Simulation summary

When CePd2Al2 (P4/nmm) is calculated with r2SCAN, the 5d orbital population per Ce atom (occupied states) is 2.1, the mean energy of the filled cerium 5d states measured from the Fermi level is -2.30 eV, the 4f orbital population per Ce atom (occupied states) is 1.1, the mean energy of the filled cerium 4f states measured from the Fermi level is -0.39 eV, the 4d orbital population per Pd atom (occupied states) is 9.3 and the mean energy of the filled palladium 4d states measured from the Fermi level is -3.69 eV.
We ran r2SCAN on LaIn$_{2}$S$_{4}$ (Cmcm) and found that its (ρλ)_max (worst transport axis) is 324 ×10⁻¹⁶ Ω m².
When Ba$_{6}$PtSb$_{2}$N (P2$_{1}$/c) is calculated with r²SCAN+rVV10, the 5p orbital population per Ba atom (occupied states) is 6.0, the mean energy of the filled barium 5p states measured from the Fermi level is -14.38 eV, the 5d orbital population per Pt atom (occupied states) is 9.5, the mean energy of the filled platinum 5d states measured from the Fermi level is -3.28 eV, the 5s orbital population per Sb atom (occupied states) is 1.8 and the mean energy of the filled antimony 5s states measured from the Fermi level is -9.04 eV.
When ScTi3Rh12 (P4/mmm) is calculated with r2SCAN, the Drude plasma frequency is 5.25 eV, the RMS Fermi velocity is 3.96 ×10⁵ m/s, the bulk resistivity × electron mean free path is 8.16 ×10⁻¹⁶ Ω m², the ω$_{p}$,min is 4.75 eV, the ω$_{p}$,max is 5.48 eV and the figure of merit ρλ along the optimal transport axis is 7.52 ×10⁻¹⁶ Ω m².